Computed values

Compound  Space group  Method  Remark  Result
HoReB4  Pbam  DFT (r2SCAN)  -  V_zz at the Re nucleus 9.18 ×10²¹ V/m²; asymmetry parameter η of the Re EFG tensor 0.44; Re quadrupolar coupling magnitude 431 MHz; highest nuclear quadrupole resonance frequency of rhenium 125 MHz
Mn2NbAl  Fm-3m, no. 225  DFT (r2SCAN)  -  density of states at the Fermi energy 0.73 per eV per atom
Ca2Rh2Si  C2/c  DFT (r2SCAN)  -  cell volume per atom 20.1 Å³/atom
C7H10N2  P21/c, no. 14  r2SCAN+rVV10  -  Pugh ratio (K/G) 2.28; longitudinal sound velocity 3.88 km s⁻¹; transverse sound velocity 2.04 km s⁻¹; average speed of sound 2.28 km s⁻¹; Debye temperature T_D 331 K; minimal lattice thermal conductivity (k_min) 1.1 W/mK
Sr4Ta2O9  P-3c1, no. 165  DFT (r2SCAN)  -  cell volume per atom 15.3 Å³/atom
Cd2MnSbO6  C2/m, no. 12  r2SCAN+U  -  splitting between the top valence band and the next same-spin band 0.20 eV
Fe4SnP12  Im-3, no. 204  DFT (r2SCAN)  -  abs(m_spin) on Fe (SOC) 0.69 Bohr magnetons
KHoCr2O8  P-3m1  r2SCAN shifted to the HSE06 gap  4f levels left out  optical absorption edge at 1 μm⁻¹ (direct transitions only) 4.12 eV; calculated absorption threshold measured from the band-gap energy 0.13 eV; optical absorption edge at 10 μm⁻¹ (direct transitions only) 4.18 eV; α_dir(589 nm) 0.00 per μm; η_max of an ideal 0.5 μm thick solar cell (direct transitions only) 0.0 %
LaY2Mg3Ir2Pd  Amm2, no. 38  DFT (r2SCAN)  -  average net Bader charge per La atom 1.28 e; average net Bader charge per Y atom 1.62 e; average net Bader charge per Mg atom 1.40 e; average net Bader charge per Ir atom -2.80 e; average net Bader charge per Pd atom -3.11 e
ScBe5  P6/mmm, no. 191  DFT (r2SCAN)  -  absorptive part of the interband relative permittivity at 3 eV 12; absorptive part of the interband relative permittivity at 5 eV 7.9
La6Ru2IrAu  R3, no. 146  DFT (r2SCAN)  -  volume-normalized absorption cross section of a small nanosphere in water (400–700 nm) 15 μm²/μm³; volume-normalized absorption cross section of a small nanosphere in water (700–1350 nm) 5.2 μm²/μm³
RbTlBr2  P4/mmm  r2SCAN+rVV10  -  Pugh ratio (K/G) 1.89; longitudinal sound velocity 2.63 km s⁻¹; transverse sound velocity 1.47 km s⁻¹; average speed of sound 1.63 km s⁻¹; Debye temperature T_D 153 K; minimal lattice thermal conductivity (k_min) 0.31 W/mK
NiPdGaF6  C2/c  r2SCAN+U  -  effective mass of electrons 6.80 mₑ
Cu2Ge2As3P  C2, no. 5  DFT (r2SCAN)  -  elastic constant C44 39.8 GPa; elastic constant C55 16.8 GPa; elastic constant C66 36.2 GPa; elastic constant C15 2.2 GPa; elastic constant C25 -3.9 GPa; elastic constant C35 5.9 GPa
CsPbI2Cl  P4/mmm, no. 123  hybrid DFT (HSE06)  -  calculated VBM–CBM gap 1.87 eV
Ba2CuAu3As4  P-4m2, no. 115  DFT (r2SCAN)  -  average net Bader charge per Ba atom 1.35 e; average net Bader charge per Cu atom 0.18 e; average net Bader charge per Au atom -0.50 e; average net Bader charge per As atom -0.35 e
LiCoTiSe3  P21/m, no. 11  DFT (r2SCAN)  -  effective mass of electrons 1.30 mₑ
KBaBi  P63/mmc, no. 194  r2SCAN+rVV10  -  cell volume per atom 40.0 Å³/atom
Ba5Al5Sb  P-6m2  DFT (r2SCAN)  -  absorptive part of the interband relative permittivity at 0.5 eV 24; absorptive part of the interband relative permittivity at 0.75 eV 14; absorptive part of the interband relative permittivity at 1 eV 25; absorptive part of the interband relative permittivity at 1.25 eV 28; absorptive part of the interband relative permittivity at 1.5 eV 26; absorptive part of the interband relative permittivity at 2 eV 17
Ag8Ga2Al  C2/m  DFT (r2SCAN)  -  volume-normalized absorption cross section of a small nanosphere in water (400–700 nm) 18 μm²/μm³; volume-normalized absorption cross section of a small nanosphere in water (700–1350 nm) 2.3 μm²/μm³
V2O5  Cmcm, no. 63  r2SCAN+rVV10  -  in-plane conduction-band effective mass 2.5 mₑ; electron density-of-states effective mass 4.8 mₑ; effective DOS N_c (T = 300 K) 2.6e+20 cm^-3; energy difference between the first and second conduction bands 0.00 eV; m_h 5.2 mₑ; intralayer hole effective mass 3.7 mₑ
Ba2AcPaAs4  P2/m  hybrid DFT (HSE06)  -  calculated VBM–CBM gap 0.50 eV
CuZn  Pnma  DFT (r2SCAN)  -  average atomic basin volume of copper from Bader analysis 12.6 Å^3; average atomic basin volume of zinc from Bader analysis 12.3 Å^3
Co3Au2Ga8  Cmmm, no. 65  DFT (r2SCAN)  -  largest sphere-integrated spin magnetic moment 0.87 Bohr magnetons
NiCu  I41/amd  DFT (r2SCAN)  -  absorptive part of the interband relative permittivity at 0.5 eV 49; absorptive part of the interband relative permittivity at 0.75 eV 28; absorptive part of the interband relative permittivity at 1 eV 30; absorptive part of the interband relative permittivity at 1.25 eV 46; absorptive part of the interband relative permittivity at 1.5 eV 29; absorptive part of the interband relative permittivity at 2 eV 17
CaBe2Ge2-type SmNi2As2  -  DFT (r2SCAN)  -  absorptive part of the interband relative permittivity at 0.5 eV 59; absorptive part of the interband relative permittivity at 0.75 eV 50; absorptive part of the interband relative permittivity at 1 eV 34; absorptive part of the interband relative permittivity at 1.25 eV 21; absorptive part of the interband relative permittivity at 1.5 eV 16; absorptive part of the interband relative permittivity at 2 eV 16
Mg8AgAu2  Immm, no. 71  DFT (r2SCAN)  -  V_zz at the Ag nucleus 5.57 ×10²¹ V/m²; asymmetry parameter η of the Ag EFG tensor 0.92
Bi3GaS6  Cmc21, no. 36  r2SCAN+rVV10  -  energy separation ΔE to the next valence band 0.00 eV
Ce2PdS4  Fdd2, no. 43  DFT (r2SCAN)  -  effective mass of electrons 22.00 mₑ
Zr4SnC2  Cmcm, no. 63  DFT (r2SCAN)  -  free-carrier plasma frequency 3.25 eV; root mean square (RMS) electron velocity on the Fermi surface 4.25 ×10⁵ m/s; electrical resistivity times electron MFP 20.7 ×10⁻¹⁶ Ω m²; min. plasma freq. 2.52 eV; highest plasma frequency ω_p in any direction 4.28 eV; ρ_0λ along the best axis 12.1 ×10⁻¹⁶ Ω m²
Bi3ScO7  C2221, no. 20  DFT (r2SCAN)  -  V_zz at the Sc nucleus 3.09 ×10²¹ V/m²; asymmetry parameter η of the Sc EFG tensor 0.81; Sc quadrupolar coupling magnitude 16.4 MHz; highest nuclear quadrupole resonance frequency of scandium 3.27 MHz
NbSeS  R3m  r2SCAN+rVV10  -  V_zz at the S nucleus -2.89 ×10²¹ V/m²; asymmetry parameter η of the S EFG tensor 0.11; S quadrupolar coupling magnitude 4.84 MHz; highest nuclear quadrupole resonance frequency of sulfur 2.43 MHz